DFT results

| Compound | Symmetry | Case | Theory | Remark | Result |
|---|---|---|---|---|---|
| the reaction W((CH3)3CN)(N(CH3)2)2* → W((CH3)3CN)(N(CH3)2)* + N(CH3)2* on Si-terminated tetragonal WSi2(112) | - | - | RPBE//rev-vdW-DF2 | the barrier may be too low, as DFT didn't follow the whole path | activation energy from the adsorbed reactant 0.06 eV |
| Hf in place of Al at the 180° domain wall on (21-30) in wurtzite AlN | - | an IDB* with a kink every 2½ cells, whose step moves those kinks, at -2% biaxial strain across the polar axis, charge +1, one defect per 81 Å² of wall | r2SCAN+rVV10 | not checked against measurements; uncorrected for its images' field, which can attract the wall | E_a for the wall step through the defect, easier direction 0.967 eV; barrier to the wall stepping through the defect in the less favorable direction 0.980 eV; E_a for domain-wall motion past the defect (overall, easy direction) 1.368 eV; overall activation energy for the domain wall to cross the defect, harder direction 1.377 eV |
| surface of dried amorphous SiO2, with exposed Si atoms under strain and 1.4 free OH per square nanometre | - | Hf atom (bonded to 4 O, and to O of the surface) of intact adsorbed Hf(OMe)4, coverage 0.69 × 10¹⁴ cm⁻² | HSE06 ΔSCF on r2SCAN+rVV10 geometries | its lab check passed, but had no case like this; one small patch, and a learned potential made the glass; the surface is metastable, as it has a lower form; its calibration, in a metal, may not carry over; at best metastable, as a reacted form is lower; less sure for a transition metal in a compound | BE(Hf 4f7/2) relative to E_vac of the surface prior to adsorption (single-line experimental calibration) 23.09 eV |
| beryllium–iron neutral-atom pair in isolation | - | lowest electronic state found, positive when Fe carries the partial positive charge | scalar-relativistic r2SCAN | - | dipole moment at a separation of 1.4 Å 1.38 D; dipole moment at a separation of 1.5 Å 1.68 D; dipole moment at a separation of 1.6 Å 1.92 D; dipole moment at a separation of 1.8 Å 1.38 D; dipole moment at a separation of 2 Å 1.31 D |
| amorphous InGaZnO4 | - | O atom (bonded to 1 In, 1 Ga and 2 Zn; 2.85 Å from the defect) at an O vacancy holding one H (charge -1; as H on metal; the missing O was bonded to 2 In, 1 Ga and 1 Zn; nearest metals Zn at 1.6 Å, Ga at 2.2 Å, In at 2.4 Å, Ga at 3.1 Å and In at 3.3 Å) | r2SCAN meta-GGA | such values missed their lab check; a learned potential made the glass; metals trap two of the electrons, and in HSE06 such forms are almost never as stable as charge +1 | oxygen-17 quadrupolar coupling C_Q 2.64 MHz; electric-field-gradient (EFG) asymmetry η 0.47 |
| clean Cu(100) | - | ordered monolayer of the amine C8H19N (R-NH2 → RNH2*, R = octyl), coverage 4.51 molecules nm⁻², 2 per surface cell | rev-vdW-DF2 | this kind of calculation missed its lab check; such changes were mostly too negative; not every molecule is bonded to the surface | ΔΦ -1.67 eV |
| clean Mo(110) | - | reaction [C2H5O]* + Mo(NtBu)2(NMe2)2 → NMe2* + [C2H5O]Mo(NtBu)2(NMe2) (Mo(NtBu)2(NMe2)2 = bis(tert-butylimido)bis(dimethylamido)molybdenum) at a full inhibitor layer of ethanol (bound by EtOH → C2H5O* + ½ H2; 5.9 per nm²), less one molecule per cell,, in-plane cell area 1.54 nm², pressure of the gas 10 Pa | transition-state theory on r2SCAN+rVV10 | not checked against measurements; a lower path may exist; an unconfirmed saddle; the reference layer relaxed to a lower form; with estimated vibrations | log₁₀ of the Arrhenius prefactor for the surface reaction starting from the adsorbed state, in s⁻¹, at 250 °C 9.5; log10 of the rate constant from the adsorbed state in s⁻¹ at 250 °C -15.3 |
| diamond cubic Si | Fd-3m | chromium–boron complex (Cr_{i}–B_{Si}), lowest-energy configuration for each charge state | DD-r2SCAN | - | (+/0) donor level above the valence band 0.07 eV; d(E_T − E_V)/dp, +1/0 level -2 meV/GPa; pressure dependence of the (+1/0) level depth below E_C, d(E_C − E_T)/dP -15 meV/GPa |
| gas-phase fragmentation of the FeI2(CO)3⁻ anion to FeI2(CO)2⁻ and neutral CO | - | - | ωB97M-V//ωB97X-D3(BJ) | not checked against measurements | dissociation energy at 0 K 0.50 eV |
| 0.25 ML O(hcp)/Ru(0001)-(2×2) | - | C atom (in CF; bonded to F, and to 3 Ru of the surface) of reacted CF2 (split into CF (on Ru) and F (on Ru)), coverage 0.99 × 10¹⁴ cm⁻² | r2SCAN+rVV10 | other products may be lower | length of the C–F bond 1.31 angstrom; minimum adsorbate–substrate bond length d(C–Ru) 1.98 angstrom; length of the longest bond from carbon to surface ruthenium 2.02 angstrom; perpendicular height above the outermost heavy atom of the adsorbate-free substrate 0.2 angstrom |
| amorphous In-Ga-Zn oxide (In:Ga:Zn = 3:1:2) | - | O atom (neighbours Ga at 1.90 Å (which has 4 O), Zn at 1.96 Å (3 O), Zn at 2.08 Å (4 O), In at 2.26 Å (5 O); 2.98 Å from the defect) at an O vacancy (charge +2; the missing O was bonded to 1 In and 2 Zn; nearest metals Zn at 2.2 Å, In at 2.6 Å, Zn at 2.9 Å, Zn at 3.2 Å and In at 3.2 Å), 1 eV broadening, energy scale calibrated to ZnO's measured peak | LAK with a full core hole on r2SCAN geometries | such values missed their lab check; a learned potential made the glass | onset energy of the oxygen K-edge NEXAFS spectrum at the 0.25 Mb level 532.43 eV; intensity-weighted mean energy of the O K-edge absorption (528–548 eV) 538.20 eV; O K-edge NEXAFS peak position (1st of 2) 533.8 eV; absorption peak position E_peak at the O K edge (peak 2 of 2) 536.9 eV |
| pristine m-HfO2(001) | - | ordered monolayer of the thiol C10H5F17S (R-SH → RS* + H*, R = 1H,1H,2H,2H-perfluorodecyl, H* on a surface anion), coverage 1.9 molecules nm⁻², 1 per surface cell | r2SCAN+rVV10 on rev-vdW-DF2 geometries | not checked against measurements | reaction energy per molecule relative to the uncoated surface and gas-phase molecules (negative = favorable) -2.83 eV |
| polar orthorhombic (Pca21) Hf0.5Zr0.5O2 with Ti on 6.25% of the cation sites | - | clamped to the polar phase's (001) plane at -2% biaxial strain, in its own lowest orientation, one quasi-random Hf15Zr15Ti2O64 cell | HSE06 on r2SCAN+rVV10 geometries | not checked against measurements | relative energy (polar Pca2_1 film = 0) -24.9 meV per formula unit |
| LiF⁻ + LiF product channel of electron attachment to [LiF]2 in the gas phase | - | - | B2GP-PLYP-D3(BJ)//ωB97X-D3(BJ) | not checked against measurements | E_th (thermochemical, 0 K) 2.26 eV |
| surface step HCHO(ads) → HCO(ads) + H(ads) on CsCl-structured RuSi(110) with mixed Ru/Si termination | - | - | r2SCAN+rVV10//rev-vdW-DF2 | not checked against measurements | ΔE_rxn (species adsorbed separately) 0.09 eV |
| the aqueous cleavage of the Si-F bond of SiH3-F by water (helped by HF) | - | 3 further explicit waters, etchant at 1 mol/L, an alternative to the lowest path found, associative path | PBE0-D3(BJ)/SMD//B3LYP-D4 | this method missed its lab check | activation free energy at 25 °C (largest rise from the reactants or any earlier minimum) 65.3 kJ mol⁻¹ |
| third transition state in the aqueous cleavage of the Si-O bond of SiF-O at a corner of the cage Si4O6, whose other corners bear H (a cluster model of SiO2) by H3PO4 | - | 3 further explicit waters, etchant at 1 mol/L, associative path; at this point: H transfer | ωB97M-V/SMD//B3LYP-D4 | - | WBI(Si–O_leaving) 0.43; central Si atomic charge (IAO) 1.86 e; leaving-oxygen IAO charge -0.88 e |
| gas-phase reaction ZnCl(NHiPr) → ZnHCl + HN=CMe2 | - | - | transition-state theory on ωB97M(2)//PBE0-D3(BJ) | not checked against measurements | log10 k∞ (s⁻¹) at 200 °C -5.6; log10 k∞ (s⁻¹) at 300 °C -2.3; log10 k∞ (s⁻¹) at 400 °C 0.0 |
| single Ta atom on freestanding 1H-MoTe2 monolayer with an Te divacancy formed by removing the top and bottom Te atoms of one column | - | - | rev-vdW-DF2 on r2SCAN+rVV10 geometries | the same calculation in r2SCAN+rVV10 missed its lab check | adsorption energy at the most stable site, relative to the isolated atom (positive = bound) 6.89 eV; relative energy of the permeation transition state (reference: isolated atom) -5.95 eV; energy of the lowest-energy site referenced to the adatom on the pristine sheet -4.67 eV; energy difference between the penetration transition state and an adatom on the pristine sheet, positive if the transition state is higher -3.72 eV |
| 2H-AlN | - | hydrogen–vacancy complex (H_{i}–V_{N}), charge -1, spin 1/2, about C1 symmetry, nucleus: Al with 1 H at 1.65 Å and 3 N at 1.94 to 1.96 Å, 3.08 Å from the atom with the most spin, mean of 2 alike | DD-PBE0 on HSE06 geometries | - | e²qQ/h of ²⁷Al 8.79 MHz; atomic spin population (Voronoi partitioning) 0.118 electrons |
| elementary step CH3CH2CH2* + * → CH3CH2CH* + H* on Co(0001) | - | - | harmonic transition-state theory on RPBE//rev-vdW-DF2 | - | decadic logarithm of the forward rate coefficient in s⁻¹ at 200 °C 9.4; decadic logarithm of the forward rate coefficient in s⁻¹ at 300 °C 10.1; decadic logarithm of the forward rate coefficient in s⁻¹ at 400 °C 10.6; common logarithm of the rate constant of the back reaction in s⁻¹ per site, at 300 °C and unit coverages 7.4 |
| one antimony atom on free-standing monolayer 1H-TaS2 with oxygen in place of one sulfur of the upper face | - | adsorption from the upper side, relaxed | rev-vdW-DF2 | - | QTAIM charge of Sb 1.15 e; atomic moment of antimony by Hirshfeld analysis 0.00 μB; total spin moment M_tot 0 μB; closest Sb–O distance 2.12 angstrom; closest Sb–S distance 2.58 angstrom; closest Sb–Ta distance 2.91 angstrom |
| OH-terminated a-WO3 (4.1 OH/nm²) as a model for tungsten native oxide | - | trimethoxy(propyl)silane adsorbed, in-plane cell area 1.46 nm², pressure of the gas 10 Pa | transition-state theory on optB88-vdW//r2SCAN+rVV10 | not checked against measurements; one patch of a glass that a learned potential made | log₁₀ of the equilibrium fractional surface coverage of the undissociated molecule at 250 °C, reactions excluded -3.1 |
| amorphous In-Ga-Zn-O (In:Ga:Zn = 1:1:2) | - | O atom (bonded to 2 In, 1 Ga and 1 Zn; 2.98 Å from the defect) at an O vacancy holding one H (charge +1; as H on metal; the missing O was bonded to 1 In, 1 Ga and 2 Zn; nearest metals Zn at 2.0 Å, Zn at 2.0 Å, In at 2.2 Å, Ga at 2.5 Å and Zn at 3.4 Å) | LAK on r2SCAN geometries | such values missed their lab check; a learned potential made the glass; the sign means little, as η is near 1 | oxygen-17 quadrupolar coupling C_Q -2.35 MHz |
| gas-phase dissociative ionization e⁻ + dmap → CH2NMe2⁺ + MeCHO + 2 e⁻ | - | parent molecule: 1-dimethylamino-2-propoxyl radical | CCSD(T)//ωB97X-D3(BJ) | not checked against measurements | E_th (thermochemical, 0 K) 5.42 eV |
| orthorhombic LuSi | Cmcm | 0.2 at.% Lu-rich | PBEsol + transition-state theory with r2SCAN vibrations | the same calculation in r2SCAN missed its lab check on diffusion in compounds; a lower path may exist | Arrhenius activation energy of the a-axis net-transport diffusion coefficient (not the tracer one) of Lu at 300 °C 3.61 eV; log10 D_Lu (cm²/s) at 100 °C, ∥ a, net transport, not tracer -51.5; log10 D_Lu (cm²/s) at 300 °C, ∥ a, net transport, not tracer -34.5; log10 D_Lu (cm²/s) at 400 °C, ∥ a, net transport, not tracer -29.8 |
| amorphous In-Ga oxide (In:Ga = 1:1) | - | H atom (neighbours Ga at 1.58 Å (which has 3 O), In at 2.29 Å (5 O); nearest O at 2.75 and 2.84 Å) at an O vacancy holding one H (charge 0; as H on metal; the missing O was bonded to 2 In and 1 Ga; nearest metals Ga at 1.8 Å, In at 2.3 Å, In at 2.6 Å, In at 3.7 Å and In at 3.7 Å) | HSE06 on r2SCAN geometries | not checked against measurements; a learned potential made the glass; it may ionize in a larger cell; this form is never the stable one in HSE06 | one-third of the trace of the ¹H hyperfine tensor 12.1 MHz; smallest-magnitude principal value of the ¹H hyperfine tensor 7.3 MHz; middle eigenvalue of the ¹H hyperfine matrix (ordered by magnitude) 7.6 MHz; largest-magnitude eigenvalue of the ¹H hyperfine matrix 21.4 MHz |
| amorphous In-Ga-Zn-O (In:Ga:Zn = 1:1:4) | - | O atom (bonded to 1 In and 3 Zn at 1.97 to 2.19 Å) (the lower in coupling of 2 such), pristine structure from quench run 2 | r2SCAN with semicore states | such values missed their lab check; a learned potential made the glass | oxygen-17 quadrupolar coupling C_Q -2.69 MHz |
| the gas-phase ion-pair formation e⁻ + HfMeCl3 → HfMeCl2⁺ + Cl⁻ + e⁻ | - | - | CCSD(T)//ωB97X-D3(BJ) | not checked against measurements | E_th (thermochemical, 0 K) 9.17 eV |
| alpha-GaN | - | gallium on the nitrogen site (Ga_{N}), charge +3, spin 1/2, about Cs symmetry, nucleus: Ga with 3 N at 1.88 to 1.93 Å and 1 Ga at 2.38 Å, 2.38 Å from the atom with the most spin | r2SCAN on HSE06 geometries | this charge is never the stable one; the isotropic part lacks core polarization; in a test radical the isotropic part was over 25% off the all-electron value | isotropic hf interaction constant a of ⁶⁹Ga 96.4 MHz; ⁶⁹Ga anisotropic hyperfine parameter b (A∥ = a + 2b) 45.0 MHz |
| NiCl2(10-14) surface | - | reaction Ni* + Cl* + Hdmae(g) → Ni(dmae)* + HCl(g) (dmae = 2-dimethylaminoethoxide) at a top Ni atom (originally bonded to 5 Cl), 1.44 nm^2 surface supercell | rev-vdW-DF2//r2SCAN+rVV10 | not checked against measurements | ΔE_rxn for the ligand-uptake step -0.58 eV |
| amorphous Ta2O5 with 4.7 OH per 100 Å² of surface | - | MoO2Cl2 adsorbed on a full inhibitor layer of bis(dimethylamino)dimethylsilane (bound by SiMe2(NMe2)2 + H* → SiC4H12N* + C2H7N; 3.1 per nm²), simulation cell cross-section 1.27 nm² | r2SCAN+rVV10 | one patch of a glass that a learned potential made; the slab has a lower form | minimum Mo(molecule)–N(inhibitor) distance 2.35 angstrom; h(Mo) of the precursor above the uppermost heavy atom of the unperturbed layer -0.2 angstrom; total Bader charge of the adsorbed molecule -0.22 e |